Computed values

1. KScBr$_{4}$ (Cmmm): GGA-PBE distance from Br to its farthest first-shell neighbor 2.744 angstrom
2. Bi$_{7}$Br$_{3}$ (C2/m), at 3 GPa: GGA-PBEsol distance from Br to its farthest first-shell neighbor 3.254 angstrom, volume change -10.39 %
3. CuIn$_{2}$Se$_{3}$Br (P1): GGA-PBE distance from Br to its farthest first-shell neighbor 2.754 angstrom
4. ordered CsGeCl$_{1.5}$Br$_{1.5}$ (Cm), at 1 GPa: GGA-PBEsol distance from Br to its farthest first-shell neighbor 2.674 angstrom, volume change -5.157 %
5. BiCrS$_{2}$Br$_{2}$ (Pmm2), +2.4% uniaxial strain along [010]: rev-vdW-DF2 distance from Br to its farthest first-shell neighbor 2.911 angstrom, average lateral strain -1.108 %
6. ordered InBr$_{0.5}$I$_{0.5}$ (Cm), -1% biaxial strain in the (001) plane: DFT-LDA distance from Br to its farthest first-shell neighbor 3.249 angstrom, (001) out-of-plane strain 1.074 %
7. BeBr2 (Ibam): PBE+D3(BJ) distance from Br to its farthest first-shell neighbor 2.189 angstrom
8. orthorhombic CsPbBr$_{3}$, +2.4% biaxial strain in the (001) plane: GGA-PBEsol distance from Br to its farthest first-shell neighbor 3.162 angstrom, (001) out-of-plane strain -1.982 %
9. ordered RuBr$_{1.5}$I$_{1.5}$ (Amm2): PBE+D3(BJ) distance from Br to its farthest first-shell neighbor 2.549 angstrom
10. VBrCl (Cm), -0.5% uniaxial strain along [100]: PBE+D3(BJ) distance from Br to its farthest first-shell neighbor 2.592 angstrom, average lateral strain 0.107 %
11. Na$_{4}$AgF$_{3}$Br$_{2}$ (Immm), +1% uniaxial strain along [010]: GGA-PBEsol distance from Br to its farthest first-shell neighbor 3.012 angstrom, average lateral strain -0.191 %
12. ordered CsGeBr$_{1.5}$I$_{1.5}$ (Pmmm), at 0.5 GPa: GGA-PBE distance from Br to its farthest first-shell neighbor 2.911 angstrom, volume change -2.323 %
13. CsSrBr$_{3}$ (Pnma), -0.75% uniaxial strain along [010]: GGA-PBEsol distance from Br to its farthest first-shell neighbor 3.015 angstrom, average lateral strain 0.208 %
14. Li5Cl4Br (Immm), +1.2% biaxial strain in the (010) plane: GGA-PBEsol distance from Br to its farthest first-shell neighbor 2.696 angstrom, (010) out-of-plane strain -0.779 %
15. PbBr$_{2}$ (Cmce), -0.5% biaxial strain in the (001) plane: rev-vdW-DF2 distance from Br to its farthest first-shell neighbor 3.056 angstrom
16. ordered BeI$_{1.25}$Br$_{0.75}$ (P1), -1% biaxial strain in the (001) plane: r²SCAN+D3(BJ) distance from Br to its farthest first-shell neighbor 2.194 angstrom, (001) out-of-plane strain 0.745 %